Q: What does r2SCAN ΔSCF on r2SCAN+rVV10 geometries give for a C atom (in C4HF6; bonded to H, F and 2 C) of reacted hexafluorobutadiene (turned into C4HF6 (with H from the slab, on Hf and O)) on hydroxylated monoclinic HfO2(001), with 7.6 bridging OH per nm² (coverage 0.95 per nm²) (remark: its lab check passed, but had no case like this; other products may be lower)?
A: The core-level C 1s binding energy (from the vacuum level of the adsorbate-free surface, calibrated to one measured line) is 292.95 eV.

Task: estimate the PBEsol ΔSCF on r2SCAN+rVV10 geometries result for a C atom (bonded to 3 H and Si; one of 3 alike) of intact adsorbed SiMe3Cl on clean (101) face of TiO2 in the anatase structure (adsorbed at a surface density of 0.86 × 10¹⁴ per cm²) (remark: its lab check passed, but had no case like this; at best metastable, as a reacted form is lower).
Answer: core-level C 1s binding energy (from the vacuum level of the adsorbate-free surface, calibrated to one measured line) 290.07 eV